Simulation summary

Q: What does r2SCAN give for LaRu2Ga2C (space group P4/mmm)?
A: The mean Bader charge on lanthanum atoms is 1.48 e, the mean Bader charge on ruthenium atoms is -0.14 e, the mean Bader charge on gallium atoms is -0.10 e and the mean Bader charge on carbon atoms is -1.01 e.